First-principles data

Hf2S6Sn in C2/m / r²SCAN+rVV10 / direction-averaged hole mass mh (harmonic mean): 0.879 m0 / maximum phonon frequency at Γ (simulation cell): 336.4 1/cm